First-principles data

| Crystal | Space group | System | Functional | Number of arsenic vacancies remaining | Number of gallium vacancies remaining | Residual misplaced atom count (interstitial, shifted or anti-site) | Number of same-species replacements | Final distance of the primary recoil atom from its original lattice site [Å] |
|---|---|---|---|---|---|---|---|---|
| GaAs | F-43m, cubic | As PKA, bonded to 4 Ga, 144-atom cell at 0 K, kicked along [1 0.08 0.09], 55° from pointing at a bonded neighbour, on a line that passes 1.5 Å from the Ga atom 4.5 Å ahead, one trajectory after a recoil of 14.3 eV | r²SCAN molecular dynamics | 1 | 0.00 | 2 | 0.00 | 5.4 |